compound; symmetry; system; method; dNN(Ir–O) at q = +3 [angstrom]; Δr(Ir) from the lattice site, q = +3 [angstrom]; dNN(Ir–O) at q = -1 [angstrom]; Δr(Ir) from the lattice site, q = -1 [angstrom]; dNN(Ir–O) at q = -3 [angstrom]; Δr(Ir) from the lattice site, q = -3 [angstrom]
monoclinic zirconia; P2₁/c, no. 14; point defect Ir_Zr; r²SCAN; 1.88; 0.05; 2.01; 0.30; 2.00; 0.93